formula, symmetry, case, method, remark, result
Pb3Er8Bi5Te24, Cm, (001) surface, RPBE, -, energy of adsorption of CO (GGA-RPBE) -0.01 eV; energy of adsorption of COOH (GGA-RPBE) 0.11 eV; CO adsorption energy minus COOH adsorption energy using the RPBE functional -0.13 eV
hexagonal CdMgSr2As2Se, P63mc, -, r²SCAN, -, enthalpy of formation -1.3 eV/atom
monoclinic Sc6HfC2N10, C2/m, -, r²SCAN, -, enthalpy of formation -1.6 eV/atom
orthorhombic Sr5O4Te, Cmcm, (010) slab, r²SCAN, -, E_surf 0.3 J m-2
monoclinic Ta3Hf3C5, Cm, -, r²SCAN, -, average volume per atom 13 Å3/atom
Ag2ZnSiSe4, I-4, -, r2SCAN+rVV10, -, net magnetization 0.0 μ_B/atom
ZnAlSiN3, P21, -, r²SCAN, -, volumetric mass density 4.36 g cm⁻³; signed distance to the hull of all other phases (positive above) 4 meV/atom; E_coh 5.20 eV/atom
TlAuS2, C2/m, -, HSE, -, calculated bandgap 0.3 eV
tetragonal ULi4O5, I4/m, -, r²SCAN, -, bulk modulus B 87 GPa
monoclinic Cs8S4H7Se3F, Pm, (210) slab, r2SCAN+rVV10, perhaps lowered by a distortion, E_surf 0.3 J m-2
monoclinic Al2YNdO6, P21/m, -, HSE, 4f levels left out, calculated bandgap 6.4 eV
monoclinic V6Mg4Ca5O24, C2, -, HSE, -, net magnetization 0.0 μ_B/atom